Crystal  System  Theory  Remark  Binding energy Eb of the molybdenum 3d5/2 level with respect to the Fermi energy after calibration to one experimental line [eV]  Binding energy offset of the molybdenum 3d5/2 photoemission peak from the substrate's own peak [eV]
bare Mo(110)  surface Mo atom (bonded to 10 Mo, and to C of the adsorbate; level with the adsorbate-free surface's top heavy atom) beside intact adsorbed CO2, coverage 0.89 per nm²  RPBE ΔSCF on r²SCAN+rVV10 geometries  at best metastable, as a reacted form is lower  227.60  -0.29